Simulation summary

formula, space group, system, theory, remark, result, experimental value
MgCdSn2O6, R3, "neutral Sn vacancy (site 2 of 2), 40-atom supercell", DFT-PBEsol, -, mean outward shift of the defect site's first shell of neighbours 0.249 Å; largest shift of a host atom 0.421 Å, -
WSeTe, P-3m1, "two-dimensional crystal, layer count 2", HSE06@PBE, -, calculated band gap 1.23 eV, -
3R-WS2, R3m, -, hybrid DFT (HSE06), -, calculated band gap 1.46 eV, optical gap 2.07 eV (3R)
HfZrSe2Te2, P3m1, "Bi substitutional on Te (next to 3 Zr), x_Bi = 25%", r²SCAN+D3(BJ)-ATM, -, density of states within about 0.4 eV of the Fermi level 0.230 states/eV per atom, -
TiGeO4 (001), P2_1/c, 9.8 Å slab, DFT-PBEsol, -, surface energy 1.16 J/m2, -
Cu2Al3, P-3m1, "neutral Cu vacancy, 30-atom cell, Cu-rich", DFT-PBE, -, defect formation energy 0.59 eV, -
ThCoSi3, I4mm, -, optB86b-vdW, -, density of states within about 0.2 eV of the Fermi level 0.344 states/eV per atom, -
YMnSi, P4/nmm, "(100) surface, 9.7 Å film", DFT-PBEsol, -, net moment 0.64 μB/atom, -
rutile MoO2 (100), P4_2/mnm, 4.7 Å slab, DFT-PBE, -, surface energy 1.16 J/m2, -
anti-ThCr2Si2-type La2BiO2, -, "neutral La vacancy, 25-atom supercell", DFT (r2SCAN), -, density of states within about 0.4 eV of the Fermi level 0.216 states/eV per atom, -
AuGa2, -, "(111)-oriented slab, ca. 14 Å thick, outermost gallium exchanged for tin", DFT-PBEsol, -, density of states within about 0.2 eV of the Fermi level 0.332 states/eV per atom, -
Nb2AsP, Imm2, -, RPBE, -, density of states within about 0.4 eV of the Fermi level 0.276 states/eV per atom, -
layered LiCoO2, R-3m, "Pb substituting for Co, under +2% of biaxial strain in the (0001) plane, 1 in 13", DFT-PBE, -, lattice constant a 2.905 Å; lattice constant c 14.14 Å; mean distance from the doped site to its 6 nearest neighbours 2.181 Å; change in volume per atom 2.037 %, -
Cs2Mg2Br3I3, Pm, "Te substitutional on I (site 1 of 3), x_Te = 16.7%", PBE+D3(BJ), doubtful, net spin moment of the cell 0.333 μB; largest spin moment on one atom 0.118 μB, -
KInS2, R-3m, -, DFT-PBEsol, -, calculated band gap 1.82 eV, -
CaAl2Ge2, P-3m1, -, PET-OMat-S (machine-learned potential), -, energy of formation -0.39 eV/atom, -
Au5CuSn6 (10-10), P-3m1, 11.2 Å slab, PBE+D3(BJ), -, density of states within about 0.2 eV of the Fermi level 0.490 states/eV per atom, -
CdHgS2, -, "(11-20)-oriented slab, slab thickness of about 8 Å", DFT-PBEsol, -, lattice constant a 6.750 Å; lattice constant b 7.188 Å; mean distance to the nearest neighbour 2.477 Å; height between the outermost atoms 6.593 Å, -
In3Al3SbP2As3, P31m, -, HSE06@PBE, -, calculated smallest direct gap 1.483 eV, -
CdZn3S3Se, Cm, -, hybrid DFT (HSE06), -, calculated widest gap near the Fermi level 2.623 eV; calculated gap between filled and empty levels 2.623 eV, -
YInTeSe, R3m, "(11-20) surface, 6.3 Å film", DFT-PBEsol, -, mean distance to the nearest neighbour 2.834 Å; distance between the film's outermost nuclei 5.206 Å; shortest distance between two atoms 2.725 Å, -
FePdNi2 (100), I4/mmm, 5.4 Å slab, DFT-PBEsol, -, density of states within about 0.2 eV of the Fermi level 1.132 states/eV per atom; spin polarisation near the Fermi level -71.97 %; largest spin moment on one atom 3.099 μB, -
AsTe, P6_3/mmc, -, DFT (LDA), -, density of states within about 0.4 eV of the Fermi level 0.524 states/eV per atom, -
Ni3Zn2O8, P6_3mc, "P substitutional on O (next to 3 Ni), substituted fraction x = 1/16", hybrid DFT (HSE06), "doubtful: the moment doesn't fit the electron count, so bands are partly filled on this k-mesh", calculated widest gap near the Fermi level 1.027 eV; calculated gap between filled and empty levels 0.000 eV; net spin moment of the cell 6 μB; largest spin moment on one atom 0.929 μB, -
LaLuO2Cl2, Imma, -, DFT-PBE, -, energy of formation -3.06 eV/atom, -
HfZrCN (110), P4/mmm, 6.9 Å slab, DFT-PBEsol, -, density of states within about 0.2 eV of the Fermi level 0.254 states/eV per atom, -
Ti4VCrC4, P-1, -, WC, -, density of states within about 0.4 eV of the Fermi level 0.543 states/eV per atom, -
In4Se3S, Cm, "two-dimensional crystal, 1 monolayer", PBE+D3(BJ), doubtful, ionization energy 6.13 eV, -
CrB2, -, "(11-20)-oriented slab, ca. 7 Å thick, outermost chromium exchanged for tungsten", DFT-PBEsol, -, mean distance to the nearest neighbour 1.863 Å; height between the outermost atoms 6.184 Å; distance from a replaced site to the nearest atom of the rest of the film 2.209 Å, -
TiMoAl4, Amm2, under -1% of biaxial strain in the (010) plane (on the ordered crystal's own axes), DFT (LDA), -, density of states within about 0.4 eV of the Fermi level 0.612 states/eV per atom, -
B1 ZrC (001), -, 11.7 Å slab, DFT (r2SCAN), -, mean distance to the nearest neighbour 2.308 Å; distance between the film's outermost nuclei 9.376 Å; shortest distance between two atoms 2.251 Å, -
CoNiSi2 (010), Pmn2_1, 5.2 Å slab, DFT (r2SCAN), doubtful: it includes the strain energy of another functional's geometry, surface energy 2.77 J/m2, -